{"compound": "Ru(0001)/β-Si₃N₄(0001) CSL heterointerface containing Pt", "system": "on the most open Ru position, 1 solute per 1.58 nm², 25:3 surface-cell ratio, 30° in-plane rotation, Si₃N₄ under 2.6% and 2.6% strain", "method": "r2SCAN", "remark": "not checked against measurements; an idealized interface, with no sites tried inside the Si3N4", "segregation energy from a substitutional site in bulk Ru (negative if bound) [eV]": -0.43}
{"compound": "(100) LiF", "system": "ligand transfer F* + Al(NMe2)3 → NMe2* + AlF(NMe2)2, which hands NMe2 to a top Li atom (originally bonded to 5 F), 1.18 nm² supercell", "method": "r²SCAN+rVV10", "remark": "the saddle may be that of another motion", "Bader charge of the reacting Li atom at the transition state [e]": 0.91, "Bader charge of the reacting F atom at the transition state [e]": -0.93, "Bader charge of the reacting Al atom at the transition state [e]": 2.54, "Bader charge of the reacting N atom at the transition state [e]": -1.25}
{"compound": "In DB (neighbors: 2 As, 1 O) near the Al₂O₃/InAs(001) interface (In-terminated InAs)", "system": "0.7 Å into the InAs from interface 2, the lower cation-terminated (001) face of InAs against Al2O3, total charge 0, reaction: In• + HF → In-F + H", "method": "HISS", "remark": "one path at one site in one model; not checked against measurements", "reaction energy from separated reactants to separated products [eV]": 0.84}
{"compound": "otherwise H-saturated 3C-SiC(001)-2×1 slab", "system": "reaction SiH2(g) + CH3* → CH2(SiH3)* (insertion in a surface bond) at a surface Si atom, co-adsorbed H on an adjacent Si, slab supercell with 1.52 nm² surface area per side", "method": "transition-state theory on HSE06-D3(BJ)//r²SCAN+rVV10", "remark": "not checked against measurements; a structure isn't fully relaxed", "log10 of the rate of crossing the barrier in s⁻¹ (from the gas at 1 Torr, per free site, 1100 °C)": 1.5, "log10 of the rate of crossing the barrier in s⁻¹ (from the gas at 1 Torr, per free site, 1350 °C)": 1.8, "log10 of the rate of crossing the barrier in s⁻¹ (from the gas at 1 Torr, per free site, 1600 °C)": 2.0}
{"compound": "Pd5 cluster on freestanding monolayer MoS₂ with one in 16 top S atoms missing", "system": "no reaction with the surface", "method": "rev-vdW-DF2", "remark": "the same calculation in r2SCAN+rVV10 missed its lab check; the flat form isn't level", "energy of the heaped or upright form less the flat-lying form [eV]": -0.11}
{"compound": "a shorted capacitor of wurtzite AlN (0001) between Ru(0001) electrodes", "system": "8 cation planes thick, hcp Ru strained to fit the film, abrupt single-domain model, with 1/3 N added for each outermost cation at its top interface, polarized away from the top interface", "method": "PBEsol with a finer k-mesh on r²SCAN+rVV10 geometries", "remark": "the same calculation in HSE06 missed its lab check", "electron barrier (interface that the polarization points away from) [eV]": 2.03, "electron barrier (interface that the polarization points toward) [eV]": 2.68, "hole barrier (interface that the polarization points away from) [eV]": 2.22, "hole barrier (interface that the polarization points toward) [eV]": 1.56}
{"compound": "beta-trisilicon tetranitride", "system": "titanium-magnesium pair (Ti_{Si}–Mg_{Si}), N↑ − N↓ equivalent to 0 μB at q = 0 and 1 μB at q = -1, higher-lying local minimum at q = -1", "method": "HISS", "remark": "one vibration describes it poorly; the carrier changes its orbital on the way; such barriers missed their lab check, and real ones can be far lower", "classical capture barrier from the configuration-coordinate curves (hole capture at charge -1) [eV]": 0.29}
{"compound": "GaSb", "space_group": "F-43m", "system": "Si on Ga's site at the Ga core of the 30° Shockley partial, Burgers vector 1/6⟨112⟩, line along ⟨110⟩, glide plane (111), core structure: glide set, with its core atoms paired along the line, one defect per 17.3 Å of line", "method": "dielectric-dependent r²SCAN hybrid on r²SCAN geometries", "remark": "the same calculation in r2SCAN missed its lab check in Si; includes the potential of a charged line, which depends on the cell; an electronic state is unsure", "binding energy to the dislocation (positive if they attract, charge +1) [eV]": 0.54}